Calculated properties

Q: What does r2SCAN give for Dy₂AuZn₁₆ (101̄1) [R3m, No. 160]?
A: The surface energy is 1.2 J/m².

Task: estimate the r2SCAN result for CaFe₂B₆ [Immm, No. 71].
Answer: volume 9 Å³ per atom